With r²SCAN, we obtain for the (10-10) facet of Sc6ZnTe2 in P-62m (13.3 Å thick) a density of states N(E) averaged over approximately E_F ± 0.2 eV of 1.108 states/eV per atom.
With r²SCAN, we obtain for the (100) facet of AuSn5P4 in I4/mmm (5.9 Å thick) (remark: doubtful) a density of states N(E) averaged over approximately E_F ± 0.2 eV of 0.398 states/eV per atom.
With r2SCAN+D3(BJ)-ATM+SOC, we obtain for the (001) facet of Sc6Ru5Ge in Immm (13.5 Å thick) (remark: doubtful) a density of states N(E) averaged over approximately E_F ± 0.2 eV of 0.636 states/eV per atom.
Calculations on Ti4Ni2P3 in Amm2 with PBEsol yield a density of states N(E) averaged over approximately E_F ± 0.2 eV of 0.537 states/eV per atom, a VRH shear modulus G of 111.0 GPa, an E_Hill of 279.7 GPa, a Poisson's ratio (Hill) of 0.260, a longitudinal wave speed c_L in a polycrystal of 7.689 km s⁻¹ and a transverse acoustic velocity v_T in polycrystalline form of 4.381 km s⁻¹.
Calculations on Zr4GaPN2 in P-6m2 with BEEF-vdW yield a density of states N(E) averaged over approximately E_F ± 0.2 eV of 0.307 states/eV per atom.
With LDA, we obtain for a (100)-oriented slab of TiPt3 (around 8 angstroms thick, outermost platinum swapped out for iridium) a density of states N(E) averaged over approximately E_F ± 0.2 eV of 0.910 states/eV per atom.
With rev-vdW-DF2, we obtain for Nb2RhCo2 in P4/mbm a density of states N(E) averaged over approximately E_F ± 0.2 eV of 0.808 states/eV per atom.
Calculations on the (100) facet of Mg2ScZn in I4/mmm (9.0 Å thick) with HSE06 yield a density of states N(E) averaged over approximately E_F ± 0.2 eV of 0.479 states/eV per atom.
With HISS, we obtain for the (100) facet of Au9Sn in C2/m (18.6 Å thick) a density of states N(E) averaged over approximately E_F ± 0.2 eV of 0.235 states/eV per atom.
Calculations on the (100) facet of In4GeS3 in Pmmn (8.3 Å thick) with optPBE-vdW yield a density of states N(E) averaged over approximately E_F ± 0.2 eV of 0.496 states/eV per atom.
Calculations on the (111) surface of WMo in Fd-3m (7.3 Å film) with PBEsol yield a density of states N(E) averaged over approximately E_F ± 0.2 eV of 0.789 states/eV per atom.
Calculations on the (110) facet of Zr5Fe4Rh in P4/mmm (4.5 Å thick) with r²SCAN yield a density of states N(E) averaged over approximately E_F ± 0.2 eV of 0.966 states/eV per atom, an electron spin polarization in an energy window around E_F of -39.98 % and a largest on-site spin moment of 2.531 Bohr magnetons.